r²SCAN run on AuLaCa2 (space group No. 63) finished: site moments (La) = 0.07 μB
r2SCAN+rVV10 run on CeKSiS4 (space group No. 4) finished: site moments (Ce) = 0.99 μB
r²SCAN run on PtFe3 (space group No. 47) finished: site moments (Pt) = 0.47 μB [observed: PtFe3 (Cu3Au type, Pm-3m): ordered moment = 0.5 μB (for Pt, 4.2 K, atomically ordered)]
r²SCAN run on Cu2CsF4 (space group No. 88) finished: site moments (Cu) = 0.41 μB, site moments (F) = 0.05 μB
r2SCAN+U run on TiPaMnO6 (space group No. 15) finished: site moments (Mn) = 3.41 μB
r²SCAN run on GaNiMn6N2 (space group No. 225) finished: site moments (Mn) = 3.07 μB, site moments (Ni) = 0.82 μB, site moments (Ga) = -0.24 μB, site moments (N) = -0.05 μB
r²SCAN run on RuAlInO6 (space group No. 163) finished: site moments (Ru) = 1.15 μB, site moments (O) = 0.06 μB
r2SCAN+U run on CrCoO4 (space group No. 109) finished: site moments (Co) = -0.21 μB, site moments (Cr) = 1.68 μB